ThOsH6 (R-3m), 189Os Mössbauer spectrum | r2SCAN meta-GGA | quadrupole coupling (Os): -1.78 mm/s | field gradient Vzz (Os): -2.50 ×10²¹ V/m² | field gradient's asymmetry (Os): 0.00
Ga2InAs3 (Cc) | r2SCAN+rVV10 | rms displacement along one axis at 298 K (In): 0.102 Å | rms displacement along one axis at 298 K (Ga): 0.096 Å | rms displacement along one axis at 298 K (As): 0.090 Å
BiBaSbO6 (P-31c), substitutional La on the Ba site, at the chemical potentials of the host's decomposition phases | r2SCAN with HSE06 band edges (remark: further charges may be stable) | formation energy with Fermi level at valence band top (charge +1): -1.44 eV
NbAs(001) on a SrY2O4(001) substrate | r2SCAN+rVV10 (remark: this method failed a lab check: work of separation) | work of separation: 0.92 J/m²
TcAgCsF6 (P-31c) | r2SCAN shifted to the HSE06 gap | onset of direct absorption at 10 per μm: 4.84 eV
GaVMn2 (Fm-3m), neutral Ga vacancy, Ga-rich conditions | r2SCAN meta-GGA (remark: ends as V on Ga's site beside a vacancy of V) | change of net moment: 0.2 μB
CdZn4O5 (I-4m2), Cr on Zn's site, site 4e at 0 0 0.39 | r2SCAN with HSE06 band edges (remark: further charges may be stable) | transition level above valence band (+3/+2): 0.10 eV
Nb8Pt (I4/mmm) | r2SCAN meta-GGA | field gradient Vzz (Pt): 24.0 ×10²¹ V/m² | field gradient's asymmetry (Pt): 0.00